Relaxed structures from a DFT study of an ordered monolayer of the amine C18H39N (R-NH2 → RNH2*, R = octadecyl) on bare AlN(10-10)

They can include metastable forms, forms that only their symmetry keeps from distorting, and reference structures, such as a clean host or a free molecule. Many lattices were held, and may come from another functional. Learned potentials proposed many of the starting structures, and made any amorphous part.

A slab (24 Al, 36 C, 78 H and 26 N atoms), relaxed in rev-vdW-DF2 with the first 24 atoms held:
164
Lattice="8.2133 4.3864 0 -2.3426 4.3864 0 0 0 54" pbc="T T F"
N 0.482 2.393 1
N 3.22 3.856 1
N 5.958 5.318 1
Al 1.306 0.851 1.201
Al 4.044 2.313 1.201
Al 6.782 3.775 1.201
Al -1.162 2.178 1.763
Al 1.576 3.64 1.763
N -2.057 3.853 1.84
Al 4.313 5.102 1.763
N 0.681 5.315 1.84
N 3.419 6.777 1.84
N -0.898 1.683 3.64
N 1.839 3.146 3.64
N 4.577 4.608 3.64
Al -0.01 0.019 3.68
Al 2.728 1.481 3.68
Al 5.466 2.944 3.68
Al 0.197 2.927 4.512
Al 2.935 4.389 4.512
N -0.699 4.605 4.535
Al 5.672 5.851 4.512
N 2.039 6.067 4.535
N 4.776 7.529 4.535
Al 1.362 0.741 6.346
Al 4.104 2.2 6.348
N 0.456 2.412 6.339
Al 6.844 3.667 6.342
N 3.205 3.879 6.33
N 5.957 5.345 6.33
Al 1.55 3.663 7.224
Al 4.313 5.129 7.212
N 0.66 5.341 7.238
N 3.418 6.804 7.233
N -2.071 3.877 7.251
Al 7.034 6.582 7.272
Al -0.009 0.024 9.039
N 1.834 3.142 9.042
N 4.593 4.593 9.016
Al 2.773 1.495 9.068
N 7.294 6.062 9.101
Al 3.103 7.291 9.056
Al 2.891 4.497 9.726
N -0.683 4.588 9.877
N 2.048 6.067 9.914
N 4.8 7.503 9.901
Al 0.204 2.92 9.996
Al 5.636 5.807 10.026
H -0.855 4.996 10.819
H 4.577 7.858 10.848
N 0.614 2.419 11.704
N 5.522 5.093 11.724
H 5.146 4.141 11.795
H 2.053 3.926 12.051
H -0.004 1.806 12.232
H 3.254 1.827 12.473
C 1.52 3.114 12.607
H 6.37 6.569 12.943
H 7.782 4.402 12.958
C 5.947 5.552 13.042
C 2.557 2.192 13.253
H 0.976 3.662 13.409
H 2.021 1.303 13.638
C 6.981 4.621 13.694
H 5.088 5.662 13.741
H 6.498 3.646 13.899
H 3.839 3.757 14.048
H 2.768 6.01 14.31
C 3.323 2.842 14.403
H -0.119 1.757 14.759
H -1.145 3.974 14.815
C 7.614 5.169 14.974
C 1.992 6.287 15.052
H 2.603 3.187 15.172
H 1.483 5.341 15.319
C -1.906 4.221 15.582
H 6.826 5.384 15.722
H 5.819 7.647 15.836
H 5.492 3.438 16.052
H 4.444 5.664 16.205
C 2.652 6.867 16.301
H 1.63 1.354 16.556
H 0.59 3.586 16.667
C -1.207 4.785 16.82
C 3.662 5.922 16.946
H 4.21 2.737 17.041
H 3.162 4.966 17.197
C -0.178 3.832 17.427
H 0.377 0.655 17.586
H -0.67 2.873 17.678
H 4.811 7.455 17.954
H 6.118 5.3 18.083
C 4.32 6.494 18.201
H 1.002 5.35 18.423
H 2.305 3.194 18.543
C 0.506 4.393 18.675
C 5.341 5.552 18.832
H 3.538 6.742 18.946
H 4.85 4.593 19.086
C 1.529 3.442 19.295
H -0.263 4.645 19.432
H 1.035 2.481 19.542
H 6.5 7.087 19.826
H 7.811 4.935 19.951
C 6.011 6.126 20.079
H 2.689 4.967 20.301
H 4.002 2.816 20.423
C 2.199 4.006 20.549
C 7.037 5.184 20.704
H 5.235 6.375 20.831
H 6.547 4.223 20.957
C 3.225 3.063 21.175
H 1.422 4.251 21.301
H 2.736 2.102 21.426
H -0.02 2.333 21.701
H -1.043 4.572 21.82
C -0.506 1.37 21.952
H 4.381 4.599 22.172
H 3.359 6.836 22.302
C 3.895 3.636 22.424
C 0.524 0.429 22.573
H 6.932 6 22.705
H 5.909 8.239 22.824
C 4.924 2.698 23.052
H 3.119 3.882 23.176
H 2.095 6.122 23.305
H 1.675 1.966 23.575
H 0.662 4.213 23.701
C 1.191 1.002 23.823
H 6.084 4.233 24.043
H 5.051 6.469 24.199
C 5.591 3.276 24.3
C -0.121 4.45 24.448
H 0.413 1.243 24.575
H -0.604 3.484 24.692
C 4.27 6.724 24.942
H 4.812 3.533 25.046
H 3.778 5.766 25.199
H 1.025 5.982 25.462
H 2.349 3.849 25.623
C 0.532 5.022 25.706
H 5.423 8.265 25.931
H 6.733 6.114 26.108
C 4.929 7.309 26.192
C 1.547 4.08 26.352
H -0.257 5.27 26.443
H 1.059 3.112 26.576
C 5.947 6.376 26.845
H 4.147 7.568 26.932
H 5.454 5.421 27.109
H 2.651 5.612 27.404
H 4.003 3.464 27.561
C 2.17 4.643 27.63
H -1.117 3.536 27.824
H 0.203 1.375 28.046
C 6.601 6.971 28.092
C 3.188 3.7 28.266
H 1.367 4.865 28.357
H 2.718 2.746 28.555
C -0.602 1.648 28.749
H 5.813 7.234 28.822
H 7.13 5.097 29.073
H 3.643 4.139 29.169
H -0.132 2.109 29.632

A slab (16 Al, 18 C, 39 H and 17 N atoms), relaxed in rev-vdW-DF2 with the first 16 atoms held:
90
Lattice="5.4756 2.9243 0 -2.3426 4.3864 0 0 0 54" pbc="T T F"
N 0.482 2.393 1
N 3.22 3.856 1
Al 1.306 0.851 1.201
Al 4.044 2.313 1.201
Al -1.162 2.178 1.763
Al 1.576 3.64 1.763
N -2.057 3.853 1.84
N 0.681 5.315 1.84
N -0.898 1.683 3.64
N 1.839 3.146 3.64
Al -0.01 0.019 3.68
Al 2.728 1.481 3.68
Al 0.197 2.927 4.512
Al 2.935 4.389 4.512
N -0.699 4.605 4.535
N 2.039 6.067 4.535
Al 4.102 2.202 6.346
N 0.469 2.419 6.342
N 3.208 3.876 6.326
Al 1.367 0.737 6.352
Al 1.573 3.675 7.229
Al 4.287 5.122 7.226
N 0.673 5.347 7.242
N 3.398 6.799 7.241
N 4.567 4.588 9.05
Al 0.029 0.017 9.071
Al 2.707 1.453 9.075
N 1.862 3.149 9.057
Al 0.14 3.031 9.692
N -0.692 4.593 9.905
N 2.049 6.046 9.887
Al 2.945 4.387 10.019
H 1.825 6.413 10.834
N 3.283 3.838 11.738
H -0.106 1.146 11.892
H -1.035 3.438 12.306
H 2.482 3.688 12.357
C 4.462 4.196 12.526
C -1.007 2.687 13.12
H 4.606 3.47 13.354
H 1.131 2.63 13.468
H 0.481 5.046 13.646
H 3.539 5.762 13.702
C 0.21 2.926 14.013
C 0.351 4.364 14.511
H 0.163 2.243 14.884
H 2.457 4.216 14.996
H -0.591 4.674 15.004
H 4.133 2.274 15.176
C 1.515 4.534 15.486
C 1.677 5.955 16.023
H 1.377 3.839 16.339
H 3.796 5.81 16.436
H 3.092 1.873 16.546
H 0.002 0.923 16.7
C 2.87 6.103 16.967
C -0.097 0.201 17.534
H 2.765 5.382 17.803
H -0.316 4.433 17.918
H 4.458 3.418 18.076
H 1.379 2.468 18.208
C -1.235 4.723 18.464
C 1.282 1.742 19.039
H -1.331 3.996 19.295
H 1.065 5.968 19.414
H 0.365 2.033 19.587
H 2.764 4.005 19.721
C 2.491 1.871 19.964
C 2.669 3.272 20.547
H 0.054 5.526 20.793
H 4.795 3.1 20.918
H 1.754 3.56 21.099
H -1.287 2.596 21.247
C 3.88 3.39 21.471
C 4.066 4.785 22.067
H 3.783 2.652 22.292
H 0.702 1.646 22.476
H 3.144 5.083 22.602
H 0.092 4.087 22.794
C -0.215 1.954 23.015
C -0.004 3.345 23.612
H -0.343 1.22 23.835
H 2.12 3.134 23.932
H -0.904 3.643 24.184
H 1.543 5.581 24.332
C 1.228 3.429 24.515
C 1.443 4.815 25.12
H 1.136 2.68 25.324
H 2.355 4.852 25.738
H 0.592 5.109 25.755

A slab (16 Al, 18 C, 39 H and 17 N atoms), relaxed in rev-vdW-DF2 with the first 16 atoms held:
90
Lattice="5.4756 2.9243 0 -2.3426 4.3864 0 0 0 54" pbc="T T F"
N 0.482 2.393 1
N 3.22 3.856 1
Al 1.306 0.851 1.201
Al 4.044 2.313 1.201
Al -1.162 2.178 1.763
Al 1.576 3.64 1.763
N -2.057 3.853 1.84
N 0.681 5.315 1.84
N -0.898 1.683 3.64
N 1.839 3.146 3.64
Al -0.01 0.019 3.68
Al 2.728 1.481 3.68
Al 0.197 2.927 4.512
Al 2.935 4.389 4.512
N -0.699 4.605 4.535
N 2.039 6.067 4.535
Al 4.104 2.203 6.345
N 0.463 2.416 6.34
N 3.209 3.877 6.327
Al 1.365 0.736 6.351
Al 1.57 3.669 7.221
Al 4.284 5.123 7.237
N 0.675 5.342 7.235
N 3.397 6.803 7.246
N 1.853 3.135 9.037
Al 0.032 0.027 9.077
N 4.556 4.593 9.072
Al 0.366 5.832 9.059
Al 0.141 3.035 9.72
N -0.69 4.605 9.913
N 2.059 6.039 9.884
Al 2.914 4.361 10.02
H 1.853 6.413 10.828
N 3.011 3.667 11.718
H 2.52 2.78 11.871
H -0.298 2.475 12.302
H 3.613 6.245 12.304
C -1.249 2.597 12.873
C 3.507 4.182 12.986
H 4.2 3.459 13.472
H 1.306 0.87 13.7
H 2.679 4.326 13.712
H 0.608 4.611 13.778
C -0.948 3.168 14.257
C -0.377 4.583 14.284
H -0.267 2.485 14.801
H 3.583 6.092 14.836
H 2.083 2.807 15.196
H 3.697 2.13 15.427
C -0.256 5.1 15.719
C 2.667 2.118 15.836
H 1.082 0.696 16.188
H 0.359 4.394 16.312
H 2.737 4.741 16.692
H 4.326 4.039 17.008
C 2.679 2.656 17.265
C 3.279 4.057 17.374
H 1.643 2.67 17.658
H 3.239 1.961 17.921
H 3.324 6.708 18.194
H -0.572 3.075 18.542
C 3.246 4.629 18.789
C -1.624 3.104 18.891
H 2.197 4.656 19.147
H 3.779 3.945 19.478
H 0.754 1.38 19.708
H -0.013 5.053 20.063
C -1.674 3.686 20.302
C 1.276 0.697 20.406
H 2.749 6.641 20.647
H -1.151 3.004 21
H 1.311 3.359 21.239
H 2.884 2.641 21.599
C 1.22 1.274 21.819
C 1.829 2.671 21.936
H 0.165 1.305 22.159
H -0.604 4.975 22.516
H 1.875 5.327 22.788
H 3.441 4.594 23.145
C 1.767 3.239 23.354
C 2.386 4.63 23.482
H 0.711 3.274 23.687
H 2.278 2.544 24.048
H 4.817 2.915 24.34
H -1.442 3.625 24.738
C 2.33 5.196 24.901
C 2.966 6.581 25.015
H 1.275 5.239 25.232
H 2.836 4.495 25.591
H 2.899 6.979 26.04

A slab (16 Al, 18 C, 39 H and 17 N atoms), relaxed in rev-vdW-DF2 with the first 16 atoms held:
90
Lattice="5.4756 2.9243 0 -2.3426 4.3864 0 0 0 54" pbc="T T F"
N 0.482 2.393 1
N 3.22 3.856 1
Al 1.306 0.851 1.201
Al 4.044 2.313 1.201
Al -1.162 2.178 1.763
Al 1.576 3.64 1.763
N -2.057 3.853 1.84
N 0.681 5.315 1.84
N -0.898 1.683 3.64
N 1.839 3.146 3.64
Al -0.01 0.019 3.68
Al 2.728 1.481 3.68
Al 0.197 2.927 4.512
Al 2.935 4.389 4.512
N -0.699 4.605 4.535
N 2.039 6.067 4.535
Al 4.101 2.201 6.346
N 0.472 2.42 6.341
N 3.205 3.875 6.327
Al 1.368 0.737 6.351
Al 1.573 3.671 7.237
Al 4.288 5.123 7.219
N 0.672 5.345 7.247
N 3.398 6.799 7.235
N 4.567 4.589 9.031
Al 0.028 0.017 9.063
N 1.861 3.143 9.078
Al 0.361 5.829 9.08
Al 0.133 3.02 9.716
N -0.699 4.588 9.914
N 2.049 6.043 9.883
Al 2.952 4.389 10.008
H 1.859 6.434 10.828
H -0.134 1.87 11.697
N 3.425 3.922 11.73
H 2.722 3.596 12.398
C 4.513 4.591 12.432
H -1.91 3.603 12.489
H 0.327 4.33 12.788
H -0.473 0.983 13.155
C -1.31 2.967 13.161
C -0.076 3.745 13.639
H 0.721 3.038 13.945
H 3.519 5.638 14.023
H 3.274 1.931 14.281
H 1.035 0.862 14.591
C -0.384 4.68 14.811
C 0.726 5.67 15.158
H 1.668 5.121 15.358
H -0.619 4.068 15.704
H 3.818 3.939 15.86
H 1.729 2.622 16.208
C 2.716 2.144 16.373
C 3.743 3.226 16.706
H 4.747 2.77 16.807
H 2.588 1.485 17.254
H -1.244 2.984 17.466
H 2.356 4.354 17.928
C 3.4 3.985 17.989
H -0.095 1.903 18.257
C -1.149 2.24 18.28
H 3.423 3.279 18.842
H -0.902 4.933 19.065
C -1.438 2.916 19.621
H 0.446 3.985 19.702
H 2.957 6.079 19.683
C -0.632 4.195 19.845
H 4.238 5.124 20.442
H 1.813 2.487 20.648
C -0.848 4.816 21.225
H 0.936 6.041 21.177
H 0.408 0.563 21.4
C 2.2 1.774 21.401
H -0.501 4.109 22.004
H 2.271 4.439 22.19
H 3.779 3.655 22.673
C 2.04 2.377 22.797
C 2.706 3.745 22.936
H 0.962 2.467 23.036
H 2.461 1.681 23.549
H 2.822 6.414 23.701
H -1.145 2.695 24.158
C 2.585 4.36 24.33
C 3.266 5.725 24.443
H 1.514 4.459 24.598
H 3.022 3.669 25.076
C 3.171 6.336 25.84
H -1.832 4.406 25.88
H 2.12 6.452 26.151
H 3.669 5.696 26.586

A slab (40 Al, 36 C, 78 H and 42 N atoms), relaxed in rev-vdW-DF2 with the first 40 atoms held:
196
Lattice="-1.9475 10.235 0 -7.8182 1.4622 0 0 0 54" pbc="T T F"
N -2.256 0.931 1
N -7.336 3.856 1
N -4.598 5.318 1
N -1.861 6.78 1
N -6.941 9.704 1
Al -6.512 2.313 1.201
Al -3.774 3.775 1.201
Al -1.037 5.237 1.201
Al -6.117 8.161 1.201
Al -3.379 9.623 1.201
Al -1.162 2.178 1.763
N -4.794 2.39 1.84
N -2.057 3.852 1.84
Al -6.243 5.102 1.763
Al -3.505 6.564 1.763
N -7.137 6.777 1.84
N -4.399 8.239 1.84
Al -8.585 9.489 1.763
Al -5.847 10.951 1.763
N -9.48 11.163 1.84
N -0.898 1.683 3.64
N -5.979 4.608 3.64
N -3.241 6.07 3.64
N -8.321 8.994 3.64
N -5.583 10.456 3.64
Al -0.01 0.019 3.68
Al -5.09 2.944 3.68
Al -2.352 4.406 3.68
Al -7.433 7.33 3.68
Al -4.695 8.792 3.68
Al -2.541 1.465 4.512
N -6.175 1.681 4.535
N -3.437 3.143 4.535
Al -7.621 4.389 4.512
Al -4.884 5.851 4.512
N -8.517 6.067 4.535
Al -2.146 7.314 4.512
N -5.78 7.529 4.535
N -3.042 8.991 4.535
Al -7.226 10.238 4.512
N -2.276 0.947 6.336
Al -3.711 3.663 6.345
N -7.343 3.883 6.337
N -4.604 5.338 6.325
N -1.875 6.807 6.347
Al -6.063 8.052 6.344
N -6.961 9.723 6.329
Al -6.451 2.196 6.352
Al -8.793 6.592 6.352
Al -3.314 9.505 6.356
Al -1.176 2.196 7.203
N -4.795 2.418 7.231
N -2.07 3.873 7.246
Al -6.24 5.14 7.22
Al -3.532 6.585 7.232
N -7.147 6.808 7.246
N -4.424 8.259 7.234
Al -8.594 9.53 7.246
Al -5.882 10.966 7.227
N -9.495 11.199 7.247
N -5.942 4.596 9.029
N -5.62 10.439 9.046
N -0.894 1.666 9.057
Al -5.13 2.884 9.052
Al -2.289 4.423 9.071
N -3.253 6.05 9.068
Al -7.45 7.303 9.082
Al -4.672 8.794 9.054
N -8.317 8.989 9.079
Al -9.728 11.685 9.133
Al -7.645 4.487 9.71
Al -2.225 7.441 9.716
Al -2.572 1.463 9.758
N -6.164 1.698 9.934
N -3.405 3.109 9.879
N -8.493 6.044 9.927
N -5.748 7.485 9.878
N -3.063 9.009 9.904
Al -4.892 5.822 10.014
Al -7.284 10.3 10.042
H -3.606 3.52 10.813
H -5.97 7.932 10.793
H -2.403 0.547 11.694
N -4.71 5.111 11.718
N -6.883 9.491 11.673
H -3.88 1.645 11.861
H -5.323 4.317 11.934
H -3.729 7.642 12.002
H -7.515 8.755 12.002
H -2.388 6.471 12.215
C -3.226 0.915 12.377
H -2.202 3.502 12.623
C -3.297 6.901 12.703
H -0.78 2.453 12.752
C -6.037 9.949 12.759
C -4.3 5.779 12.951
H -5.367 9.145 13.139
H -2.538 9.561 13.076
H -8.91 10.046 13.241
C -1.691 2.785 13.294
H -5.163 6.233 13.49
C -2.59 1.588 13.591
H -6.63 10.277 13.641
H -3.851 5.053 13.662
H -8.664 6.885 13.716
C -2.024 8.864 13.767
H -7.254 5.844 13.921
C -2.897 7.628 13.988
H -2.026 0.836 14.173
H -3.413 1.924 14.25
H -7.154 2.757 14.239
H -5.728 1.736 14.41
C -8.196 6.16 14.41
H -3.821 7.934 14.518
C -1.296 3.494 14.588
H -2.381 6.926 14.671
C -6.668 2.029 14.918
H -7.504 8.793 14.921
H -2.22 3.824 15.102
H -6.061 7.793 15.1
C -9.508 11.035 15.079
H -0.819 2.768 15.274
H -5.854 4.634 15.401
H -4.46 3.578 15.635
C -7.007 8.076 15.601
H -2.628 9.871 15.587
C -7.889 6.842 15.744
H -9.017 10.319 15.768
H -6.243 10.701 16.05
C -5.409 3.906 16.105
C -6.34 2.705 16.248
H -8.841 7.129 16.233
H -4.832 9.664 16.271
H -7.409 6.116 16.428
H -4.617 6.525 16.559
H -7.279 3.028 16.739
H -3.22 5.475 16.808
C -5.776 9.985 16.754
H -5.886 1.964 16.935
C -6.69 8.773 16.923
H -3.015 2.377 17.175
C -4.171 5.805 17.272
H -1.625 1.32 17.439
C -5.099 4.603 17.429
H -7.634 9.091 17.408
H -6.223 8.051 17.621
H -3.375 8.436 17.723
C -2.575 1.661 17.896
H -6.046 4.932 17.9
H -1.985 7.381 17.989
H -4.65 3.877 18.134
C -5.459 10.701 18.065
H -1.756 4.291 18.333
C -2.939 7.715 18.442
H -6.403 11.043 18.533
H -8.195 4.689 18.621
C -3.872 6.515 18.591
H -5.013 9.983 18.779
H -0.171 0.103 18.911
C -1.333 3.572 19.061
H -4.823 6.848 19.051
C -2.278 2.381 19.211
H -8.564 10.728 19.199
H -3.431 5.794 19.306
H -8.304 7.652 19.519
C -9.522 11.073 19.636
H -3.23 2.726 19.66
H -6.947 6.568 19.839
C -2.654 8.422 19.766
H -1.848 1.661 19.934
H -6.725 3.441 20.096
H -3.608 8.767 20.21
C -7.908 6.926 20.257
H -5.371 2.355 20.428
C -1.055 4.287 20.384
H -2.233 7.694 20.487
H -6.999 9.537 20.713
C -6.333 2.719 20.839
H -2.01 4.645 20.813
C -7.301 1.543 20.964
H -8.469 5.022 21.114
H -5.67 8.427 21.116
H -5.453 5.341 21.28
H -0.44 0.435 21.394
C -6.654 8.795 21.453
C -7.649 7.642 21.584
H -4.108 4.249 21.671
H -8.843 11.046 21.69
C -5.092 4.606 22.017
H -8.608 8.017 21.986
C -6.072 3.442 22.161
H -7.275 6.91 22.324
H -6.505 9.318 22.411
H -7.032 3.809 22.57
H -5.684 2.717 22.9
H -4.938 5.133 22.972

A slab (40 Al, 36 C, 78 H and 42 N atoms), relaxed in rev-vdW-DF2 with the first 40 atoms held:
196
Lattice="-1.9475 10.235 0 -7.8182 1.4622 0 0 0 54" pbc="T T F"
N -2.256 0.931 1
N -7.336 3.856 1
N -4.598 5.318 1
N -1.861 6.78 1
N -6.941 9.704 1
Al -6.512 2.313 1.201
Al -3.774 3.775 1.201
Al -1.037 5.237 1.201
Al -6.117 8.161 1.201
Al -3.379 9.623 1.201
Al -1.162 2.178 1.763
N -4.794 2.39 1.84
N -2.057 3.852 1.84
Al -6.243 5.102 1.763
Al -3.505 6.564 1.763
N -7.137 6.777 1.84
N -4.399 8.239 1.84
Al -8.585 9.489 1.763
Al -5.847 10.951 1.763
N -9.48 11.163 1.84
N -0.898 1.683 3.64
N -5.979 4.608 3.64
N -3.241 6.07 3.64
N -8.321 8.994 3.64
N -5.583 10.456 3.64
Al -0.01 0.019 3.68
Al -5.09 2.944 3.68
Al -2.352 4.406 3.68
Al -7.433 7.33 3.68
Al -4.695 8.792 3.68
Al -2.541 1.465 4.512
N -6.175 1.681 4.535
N -3.437 3.143 4.535
Al -7.621 4.389 4.512
Al -4.884 5.851 4.512
N -8.517 6.067 4.535
Al -2.146 7.314 4.512
N -5.78 7.529 4.535
N -3.042 8.991 4.535
Al -7.226 10.238 4.512
N -2.267 0.949 6.324
Al -3.721 3.668 6.344
N -4.622 5.338 6.314
N -1.863 6.796 6.309
Al -3.317 9.514 6.342
Al -6.444 2.193 6.362
N -7.327 3.882 6.35
Al -8.789 6.578 6.352
Al -6.069 8.051 6.36
N -6.967 9.735 6.365
Al -3.902 0.758 7.236
Al -1.168 2.185 7.209
N -2.068 3.844 7.216
Al -3.524 6.602 7.162
N -4.409 8.281 7.225
N -4.802 2.433 7.27
Al -6.237 5.153 7.26
N -7.164 6.812 7.266
Al -8.624 9.483 7.259
N -9.498 11.172 7.255
N -3.225 6.03 8.88
N -0.869 1.658 9.023
Al -2.311 4.402 9.011
Al -4.742 8.764 9.05
Al -7.774 1.458 9.083
Al -5.114 2.918 9.109
N -5.923 4.634 9.148
N -5.556 10.477 9.066
Al -7.421 7.305 9.161
N -8.395 8.961 9.151
Al -7.679 4.505 9.727
Al -7.279 10.319 9.734
N -6.165 1.66 9.942
N -3.413 3.123 9.91
Al -4.798 6.023 9.91
N -8.549 6.053 9.933
N -5.777 7.552 9.903
N -3.044 8.955 9.92
Al -2.478 1.467 9.986
Al -2.301 7.214 9.97
H -3.525 3.429 10.889
H -3.296 9.303 10.864
N -3.451 6.341 11.445
N -1.992 1.107 11.736
H -2.949 5.492 11.747
H -4.612 0.993 11.975
H -0.994 1.047 11.952
H -5.949 5.986 12.088
H -4.424 7.97 12.356
C -4.112 6.947 12.632
H -2.922 2.724 12.809
C -2.754 1.619 12.868
C -4.121 0.946 12.971
C -5.363 6.147 13.018
H -8.125 6.053 13.141
H -8.842 11.126 13.075
H -5.929 10.108 13.207
H -5.068 5.145 13.39
H -3.413 7.024 13.486
H -5.217 2.666 13.665
H -6.486 7.869 13.66
H -2.202 1.467 13.814
C -5.061 1.611 13.968
C -6.304 6.834 14.01
C -7.652 6.114 14.143
C -8.364 11.152 14.076
H -2.644 4.551 14.312
H -3.344 9.588 14.317
H -8.211 10.095 14.374
H -7.481 5.068 14.468
H -7.538 2.638 14.755
H -8.791 7.838 14.785
H -4.584 1.648 14.967
H -5.822 6.919 15.002
C -7.344 1.596 15.081
C -8.609 6.798 15.124
C -2.134 4.621 15.294
C -2.803 9.647 15.282
H -5.563 9.567 15.547
H -1.953 3.574 15.612
H -4.925 4.478 15.554
H -2.607 8.598 15.585
H -1.917 1.137 16.045
H -3.268 6.339 15.972
H -6.824 1.678 16.056
H -8.118 6.885 16.113
C -3.063 5.301 16.305
C -3.691 10.315 16.331
C -4.392 4.571 16.52
C -5.035 9.618 16.52
H -7.171 4.484 16.736
H -7.803 9.566 16.74
H -4.863 8.566 16.825
H -4.189 3.533 16.852
H -4.148 1.122 17.248
H -5.488 6.302 17.225
H -2.538 5.395 17.275
H -3.153 10.352 17.298
C -5.311 5.254 17.538
C -5.934 10.302 17.548
C -6.658 4.549 17.716
C -7.287 9.613 17.719
H -1.623 2.984 17.937
H -6.482 3.501 18.033
H -2.244 8.073 17.964
H -7.123 8.56 18.025
H -7.767 6.277 18.407
H -8.371 11.349 18.42
H -4.795 5.315 18.516
H -5.413 10.343 18.525
C -7.581 5.232 18.727
C -8.192 10.302 18.739
C -1.104 3.056 18.913
C -1.715 8.135 18.935
H -0.92 2.011 19.233
H -3.885 2.94 19.16
H -1.534 7.087 19.246
H -4.48 8.037 19.19
H -2.213 4.783 19.601
H -2.803 9.865 19.644
H -7.066 5.304 19.704
H -7.666 10.371 19.711
C -2.023 3.74 19.928
C -2.617 8.82 19.962
C -3.36 3.026 20.131
C -3.954 8.107 20.163
H -6.132 2.932 20.358
H -6.72 8.029 20.358
H -3.172 1.986 20.466
H -3.766 7.063 20.482
H -4.453 4.766 20.813
H -1.5 3.819 20.9
H -2.085 8.889 20.931
H -5.036 9.84 20.88
C -4.274 3.723 21.141
C -4.868 8.787 21.183
C -5.618 3.018 21.335
C -6.217 8.086 21.344
H -9.011 7.964 21.527
H -0.6 1.438 21.569
H -5.439 1.979 21.675
H -6.046 7.037 21.656
H -6.732 4.753 21.984
H -7.331 9.806 22.026
H -3.753 3.797 22.116
H -4.356 8.832 22.164
C -6.543 3.72 22.331
C -7.153 8.762 22.346
C -7.875 2.992 22.524
C -8.489 8.034 22.495
H -7.716 1.971 22.911
H -8.34 7.005 22.864
H -0.712 2.059 23.233
H -9.16 8.549 23.202
H -6.026 3.816 23.304
H -6.65 8.826 23.329
